Simulation summary

Crystal & Symmetry & Case & Functional & Result \\
\hline
AlGaRh$_2$Fe$_2$Ti$_2$ & P$\bar{4}$m2 & +6.75% shear deformation between [100] and [001] & DFT-r2SCAN & mean distance to the nearest neighbour 2.473 Å; shortest distance from Rh to its first shell of neighbours 2.491 Å; longest distance from Rh to its first shell of neighbours 2.640 Å \\
ZrAl$_4$GeS$_{10}$ & Amm2 & (100)-plane biaxial strain: +1%, cell clamped out of plane & DFT-r2SCAN & mean distance to the nearest neighbour 2.381 Å; shortest distance from Ge to its first shell of neighbours 2.282 Å; longest distance from Ge to its first shell of neighbours 2.559 Å \\
Co-Zn-Ga compound Co$_9$ZnGa$_2$ & P4/mmm & (001)-plane biaxial strain: -4.5%, cell clamped out of plane & DFT-PBEsol & mean distance to the nearest neighbour 2.387 Å; shortest distance from Ga to its first shell of neighbours 2.387 Å; longest distance from Ga to its first shell of neighbours 2.450 Å \\
Rb3ReH6 & Fm-3m & on the lattice of Cs3ReH6 & DFT-r2SCAN & mean distance to the nearest neighbour 2.205 Å; mean distance from the Rb site to its first shell of neighbours 3.231 Å \\
Zn-Al-Ga compound Zn$_8$AlGa & C2/m & (001)-plane biaxial strain: -1.5%, cell clamped out of plane & DFT-r2SCAN & mean distance to the nearest neighbour 2.630 Å; shortest distance from Zn to its first shell of neighbours 2.604 Å; longest distance from Zn to its first shell of neighbours 2.811 Å \\
W$_5$Te$_8$ (tungsten telluride) & C2/m & constrained to the Cr$_5$Te$_8$ lattice & DFT-r2SCAN & mean distance to the nearest neighbour 2.676 Å; mean distance from the W site to its first shell of neighbours 2.852 Å \\
V-Ir-Rh compound V$_2$IrRh & Cmmm & +5.4% shear deformation between [100] and [001] & DFT-r2SCAN & mean distance to the nearest neighbour 2.460 Å; shortest distance from Ir to its first shell of neighbours 2.583 Å; longest distance from Ir to its first shell of neighbours 2.912 Å \\
LaMnPtGe$_2$ (lanthanum manganese platinum germanide) & I$\bar{4}$m2 & (001)-plane biaxial strain: -3%, cell clamped out of plane & DFT-PBEsol & mean distance to the nearest neighbour 2.598 Å; shortest distance from Mn to its first shell of neighbours 2.459 Å; longest distance from Mn to its first shell of neighbours 2.459 Å \\
CrB-type yttrium monosilicide & Cmcm & +1.5% shear deformation between [001] and [010] & DFT-r2SCAN & mean distance to the nearest neighbour 2.720 Å; shortest distance from Y to its first shell of neighbours 2.952 Å; longest distance from Y to its first shell of neighbours 3.131 Å \\
Mg2NaAlSe4 & I-42m & on the lattice of Mg2AgAlSe4 & DFT-PBEsol & mean distance to the nearest neighbour 2.457 Å; mean distance from the Na site to its 4 nearest neighbours 2.718 Å \\
Zr$_2$TiCrS$_8$ (zirconium titanium chromium sulfide) & P$\bar{3}$m1 & constrained to the Zr$_2$TiTaS$_8$ lattice & rev-vdW-DF2 & mean distance to the nearest neighbour 2.481 Å; mean distance from the Cr site to its 6 nearest neighbours 2.389 Å \\
CdHfN$_2$ (cadmium hafnium nitride) & I4$_1$/amd & constrained to the MgHfN$_2$ lattice & DFT-r2SCAN & mean distance to the nearest neighbour 2.126 Å; mean distance from the Cd site to its 6 nearest neighbours 2.294 Å \\
Cu5AuAg2In6Sn2 & Fmm2 & +2.4% biaxial strain in the (010) plane, other dimensions held & DFT-r2SCAN & mean distance to the nearest neighbour 2.706 Å; shortest distance from Ag to its first shell of neighbours 2.704 Å; longest distance from Ag to its first shell of neighbours 3.216 Å \\
Hg3HfSe2Br6 & P21/c & +1.12% shear strain between [100] and [010] & DFT-HSE06 & mean distance to the nearest neighbour 2.573 Å; shortest distance from Se to its first shell of neighbours 2.528 Å; longest distance from Se to its first shell of neighbours 2.552 Å \\
Pt-Ru-Al compound PtRu$_5$Al$_6$ & Cmmm & constrained to the PtNi$_5$Al$_6$ lattice & DFT-r2SCAN & mean distance to the nearest neighbour 2.491 Å; mean distance from the Ru site to its 8 nearest neighbours 2.507 Å \\
Cs$_2$YScSe$_4$ (cesium yttrium scandium selenide) & P$\bar{3}$m1 & (11$\bar{2}$0)-plane biaxial strain: +3.6%, cell clamped out of plane & DFT-HSE06 & mean distance to the nearest neighbour 3.059 Å; shortest distance from Sc to its first shell of neighbours 2.806 Å; longest distance from Sc to its first shell of neighbours 2.865 Å \\